We ran rigid-ion Morse (force field) on c-zirconium oxide and found that its polycrystalline longitudinal elastic wave velocity v$_{l}$ is 9.151 km s⁻¹, its v$_{t}$ (polycrystal) is 5.111 km s⁻¹ and its Θ$_{D}$ (elastic) is 761.5 K. In the lab, ZrO2 (phase not stated) shows a longitudinal speed of sound of 7020 m/s, or 7.02 km/s (ceramic, sample density 5.70 g/cm3) and a transverse speed of sound of 3660 m/s (ceramic, sample density 5.70 g/cm3).